Computed values

At the ωB97M-V//r²SCAN+rVV10 level, gaseous Ga(CH3)3 (remark: only r2SCAN+rVV10 has a lab check's verdict) shows a dimerisation energy (per dimer, negative if bound) of -0.30 eV.